Crystal; Space group; Theory; Result
Ca2MgAg3; P-3m1; r2SCAN; "electrons per atom (filled shells, Ag 4d) 9.9; band centre from the Fermi level (filled shells, Ag 4d) -5.08 eV"
CoIn₂Y; Cmcm; r2SCAN; "electrons per atom (filled shells, Y 4d) 2.1; band centre from the Fermi level (filled shells, Y 4d) -2.05 eV; electrons per atom (filled shells, Co 3d) 7.8; band centre from the Fermi level (filled shells, Co 3d) -2.00 eV; electrons per atom (filled shells, In 5s) 1.1; band centre from the Fermi level (filled shells, In 5s) -5.91 eV"